Computed values

Compound; System; Functional; Remark; ¹⁷O NMR quadrupolar coupling parameter C_Q [MHz]; Asymmetry ηQ of the quadrupole coupling tensor
InGaZnO4 in the amorphous phase; "O atom (bonded to 1 In, 1 Ga and 2 Zn; 3.39 Å from the defect) at an O vacancy (charge +2; the missing O was bonded to 2 Ga and 1 Zn; nearest metals Ga at 2.3 Å, Zn at 2.6 Å, Ga at 3.0 Å, Ga at 3.4 Å and Zn at 3.4 Å)"; r2SCAN; "such values missed their lab check; a learned potential made the glass"; 2.10; 0.55